DFT results

* acac adsorbed on Al/Cu-terminated θ-CuAl2(101), acac: acetylacetonate: rev-vdW-DF2 (remark: this method missed its lab check) ΔE_form with CH4, H2O and H2 gases as the energy reference 3.36 eV